DFT results

Al3Sc2In2N7 [I4/mmm], (001) biaxial strain, ε = -0.75% by r2SCAN -> average electron effective mass 0.33 m_0
HgCN2 (mercuric cyanamide) [R-3m] by r2SCAN -> average electron effective mass 0.48 m_0
gamma-trisilicon tetranitride, +0.8% axial strain in the [110] direction by HSE06 -> average electron effective mass 0.37 m_0; vs expt.: Si3N4 (amorphous): electron mass 0.5 m_e (film, approximate value)
ordered Mg0.5Cd0.25Zn0.25Te [C2] by PBEsol -> average electron effective mass 0.12 m_0